formula	symmetry	case	theory	ΔEf [eV per atom]	experiment
orthorhombic Y3AlTe6	No. 36	-	r2SCAN+rVV10	-1.4	-
monoclinic Cs3K3Pd2PtC6	No. 8	-	DFT (r2SCAN)	-0.1	-
trigonal SbSe2	No. 164	-	r2SCAN+rVV10	-0.2	-
trigonal Ba7LaSi16	No. 164	-	r2SCAN+rVV10	-0.5	-
orthorhombic Cu2Ag6Zn3Si2	No. 51	-	DFT (r2SCAN)	0.0	-
rhombohedral MgGe4Te5	No. 166	-	r2SCAN+rVV10	-0.2	-
tetragonal Ba5Nb2O9	No. 139	-	hybrid DFT (HSE06)	-2.8	-
orthorhombic yttrium scandate	No. 73	-	DFT (r2SCAN)	-3.8	-
NiAs-type IrSn	No. 194	-	DFT (r2SCAN)	-0.3	-
Ba2C12HF	P3m1	-	DFT (r2SCAN)	-0.5	-
trigonal LiNi3Zn2	No. 164	-	DFT (r2SCAN)	-0.2	-
HfZr2TiO8	P-1	-	DFT (r2SCAN)	-3.6	-
triclinic Cr2Ti2O7	No. 2	-	r2SCAN+U	-2.9	-
tetragonal AgInSnSe4	No. 82	-	r2SCAN+rVV10	-0.5	-
willemite-II silicon nitride	-	-	DFT (r2SCAN)	-1.2	Si3N4 (β, P63): formation enthalpy -852 kJ/mol, or -1.261 eV/atom
monoclinic AgGaSi2P4	No. 7	-	r2SCAN+rVV10	-0.2	-
orthorhombic BiSbSe3	-	-	r2SCAN+rVV10	-0.4	-
orthorhombic yttrium tritelluride	No. 63	-	DFT (r2SCAN)	-1.1	-
hexagonal ordered Ge0.875Si0.125	No. 186	-	r2SCANh	0.0	-
hexagonal terbium antimonide	No. 194	spin-unpolarized	r2SCAN+rVV10	-1.4	-
inverse perovskite Sc3AlN	-	-	DFT (r2SCAN)	-1.2	-
Li5Cd4SnSb3	P-42m	-	DFT (r2SCAN)	-0.4	-
trigonal AgCuSc2Te4	No. 156	-	hybrid DFT (HSE06)	-1.0	-
trigonal Zr2Nb	No. 164	-	DFT (r2SCAN)	0.1	-